Task: estimate the SevenNet-0 (machine-learned potential) result for Ga2PAs (space group P3m1).
Answer: cell volume per atom 22 Å³/atom

Task: estimate the DFT (PBEsol) result for Li2IrReO6 (space group R3) ((0001) plane strained biaxially by +2%).
Answer: cell volume per atom 10 Å³/atom